- CaLa2MgCo [P4/mmm]: DFT-r2SCAN ε_2 at 0.5 eV excluding the intraband (Drude) term 64, ε_2 at 0.75 eV excluding the intraband (Drude) term 43, ε_2 at 1 eV excluding the intraband (Drude) term 34, ε_2 at 1.25 eV excluding the intraband (Drude) term 28, ε_2 at 1.5 eV excluding the intraband (Drude) term 22, ε_2 at 2 eV excluding the intraband (Drude) term 13
- AgAu7Ga3 [C2/m]: DFT-r2SCAN ε_2 at 0.5 eV excluding the intraband (Drude) term 112, ε_2 at 0.75 eV excluding the intraband (Drude) term 65, ε_2 at 1 eV excluding the intraband (Drude) term 49, ε_2 at 1.25 eV excluding the intraband (Drude) term 38, ε_2 at 1.5 eV excluding the intraband (Drude) term 30, ε_2 at 2 eV excluding the intraband (Drude) term 16
- Hf2Pt9Ge [P4/mmm]: DFT-r2SCAN ε_2 at 0.5 eV excluding the intraband (Drude) term 15, ε_2 at 0.75 eV excluding the intraband (Drude) term 17, ε_2 at 1 eV excluding the intraband (Drude) term 21, ε_2 at 1.25 eV excluding the intraband (Drude) term 24, ε_2 at 1.5 eV excluding the intraband (Drude) term 36, ε_2 at 2 eV excluding the intraband (Drude) term 34
- KAu [Pm-3m]: DFT-r2SCAN ε_2 at 3 eV excluding the intraband (Drude) term 11, ε_2 at 5 eV excluding the intraband (Drude) term 3.8
- La3Au4In2 [C2/m]: DFT-r2SCAN ε_2 at 0.5 eV excluding the intraband (Drude) term 68, ε_2 at 0.75 eV excluding the intraband (Drude) term 51, ε_2 at 1 eV excluding the intraband (Drude) term 41, ε_2 at 1.25 eV excluding the intraband (Drude) term 28, ε_2 at 1.5 eV excluding the intraband (Drude) term 20, ε_2 at 2 eV excluding the intraband (Drude) term 14
- Nb6NiRu [I4/mmm]: DFT-r2SCAN ε_2 at 3 eV excluding the intraband (Drude) term 19, ε_2 at 5 eV excluding the intraband (Drude) term 15
- Mg2HfZr2 [I4/mmm]: DFT-r2SCAN ε_2 at 0.5 eV excluding the intraband (Drude) term 53, ε_2 at 0.75 eV excluding the intraband (Drude) term 44, ε_2 at 1 eV excluding the intraband (Drude) term 52, ε_2 at 1.25 eV excluding the intraband (Drude) term 40, ε_2 at 1.5 eV excluding the intraband (Drude) term 35, ε_2 at 2 eV excluding the intraband (Drude) term 25
- TiNb2B4 [Immm]: DFT-r2SCAN ε_2 at 0.5 eV excluding the intraband (Drude) term 51, ε_2 at 0.75 eV excluding the intraband (Drude) term 44, ε_2 at 1 eV excluding the intraband (Drude) term 39, ε_2 at 1.25 eV excluding the intraband (Drude) term 30, ε_2 at 1.5 eV excluding the intraband (Drude) term 26, ε_2 at 2 eV excluding the intraband (Drude) term 22
- CuAuSi2 [P2/m]: DFT-r2SCAN ε_2 at 3 eV excluding the intraband (Drude) term 15, ε_2 at 5 eV excluding the intraband (Drude) term 8.8
- Ti2CuSn [P4/mmm]: DFT-r2SCAN ε_2 at 3 eV excluding the intraband (Drude) term 12, ε_2 at 5 eV excluding the intraband (Drude) term 12
- Ca3Mg3Zn2 [P-62m]: DFT-r2SCAN ε_2 at 3 eV excluding the intraband (Drude) term 3.7, ε_2 at 5 eV excluding the intraband (Drude) term 2.6
- Y2CuZn16 [R3m]: DFT-r2SCAN ε_2 at 3 eV excluding the intraband (Drude) term 21, ε_2 at 5 eV excluding the intraband (Drude) term 6.0
- V4Cr3Al [P4/mmm]: DFT-r2SCAN ε_2 at 3 eV excluding the intraband (Drude) term 31, ε_2 at 5 eV excluding the intraband (Drude) term 8.1
- Ca4AuSn3 [Pmm2]: DFT-r2SCAN ε_2 at 3 eV excluding the intraband (Drude) term 9.8, ε_2 at 5 eV excluding the intraband (Drude) term 6.5
- Pd8AlBi2 [C2/m]: DFT-r2SCAN ε_2 at 3 eV excluding the intraband (Drude) term 11, ε_2 at 5 eV excluding the intraband (Drude) term 6.3
- Rh2Cu3Zn3 [Pmmm]: DFT-r2SCAN ε_2 at 3 eV excluding the intraband (Drude) term 14, ε_2 at 5 eV excluding the intraband (Drude) term 7.4
- Ca6PtAu [Amm2]: DFT-r2SCAN ε_2 at 3 eV excluding the intraband (Drude) term 2.7, ε_2 at 5 eV excluding the intraband (Drude) term 3.8
- RhPdZnSn [F-43m]: DFT-r2SCAN ε_2 at 0.5 eV excluding the intraband (Drude) term 39, ε_2 at 0.75 eV excluding the intraband (Drude) term 11, ε_2 at 1 eV excluding the intraband (Drude) term 5.0, ε_2 at 1.25 eV excluding the intraband (Drude) term 4.9, ε_2 at 1.5 eV excluding the intraband (Drude) term 6.0, ε_2 at 2 eV excluding the intraband (Drude) term 7.4
- TaVWMo3 [P2_1/m]: DFT-r2SCAN ε_2 at 0.5 eV excluding the intraband (Drude) term 60, ε_2 at 0.75 eV excluding the intraband (Drude) term 41, ε_2 at 1 eV excluding the intraband (Drude) term 37, ε_2 at 1.25 eV excluding the intraband (Drude) term 36, ε_2 at 1.5 eV excluding the intraband (Drude) term 32, ε_2 at 2 eV excluding the intraband (Drude) term 26
- Ni3Ga7 [Im-3m]: DFT-r2SCAN ε_2 at 3 eV excluding the intraband (Drude) term 21, ε_2 at 5 eV excluding the intraband (Drude) term 9.9
- Ta3V8Pt [R3m]: DFT-r2SCAN ε_2 at 3 eV excluding the intraband (Drude) term 19, ε_2 at 5 eV excluding the intraband (Drude) term 15
- ReB2-type OsB2: DFT-r2SCAN ε_2 at 3 eV excluding the intraband (Drude) term 18, ε_2 at 5 eV excluding the intraband (Drude) term 13
- Ba2RhC2 [P-3m1]: DFT-r2SCAN ε_2 at 3 eV excluding the intraband (Drude) term 9.4, ε_2 at 5 eV excluding the intraband (Drude) term 4.0
- Pt7InSb2 [I4/mmm]: DFT-r2SCAN ε_2 at 0.5 eV excluding the intraband (Drude) term 39, ε_2 at 0.75 eV excluding the intraband (Drude) term 60, ε_2 at 1 eV excluding the intraband (Drude) term 48, ε_2 at 1.25 eV excluding the intraband (Drude) term 32, ε_2 at 1.5 eV excluding the intraband (Drude) term 33, ε_2 at 2 eV excluding the intraband (Drude) term 22
- Er5Ge3C [P6_3/mcm]: DFT-r2SCAN ε_2 at 3 eV excluding the intraband (Drude) term 11, ε_2 at 5 eV excluding the intraband (Drude) term 8.6
- Cu8Si [I4/mmm]: DFT-r2SCAN ε_2 at 0.5 eV excluding the intraband (Drude) term 91, ε_2 at 0.75 eV excluding the intraband (Drude) term 65, ε_2 at 1 eV excluding the intraband (Drude) term 26, ε_2 at 1.25 eV excluding the intraband (Drude) term 15, ε_2 at 1.5 eV excluding the intraband (Drude) term 9.9, ε_2 at 2 eV excluding the intraband (Drude) term 5.6
- Mg3AgAu5 [P6_3/mcm]: DFT-r2SCAN ε_2 at 3 eV excluding the intraband (Drude) term 5.1, ε_2 at 5 eV excluding the intraband (Drude) term 4.2
- Mg14GaSi [P-6m2]: DFT-r2SCAN ε_2 at 3 eV excluding the intraband (Drude) term 4.6, ε_2 at 5 eV excluding the intraband (Drude) term 0.83
- BaPd4Ga4 [I4/m]: DFT-r2SCAN ε_2 at 3 eV excluding the intraband (Drude) term 6.9, ε_2 at 5 eV excluding the intraband (Drude) term 6.1
- SrIrIn [Pnma]: DFT-r2SCAN ε_2 at 3 eV excluding the intraband (Drude) term 9.0, ε_2 at 5 eV excluding the intraband (Drude) term 4.8
- TiTa2Si2 [P4/mbm]: DFT-r2SCAN ε_2 at 3 eV excluding the intraband (Drude) term 15, ε_2 at 5 eV excluding the intraband (Drude) term 12
- ZrCuZn [P-62m]: DFT-r2SCAN ε_2 at 3 eV excluding the intraband (Drude) term 9.1, ε_2 at 5 eV excluding the intraband (Drude) term 9.5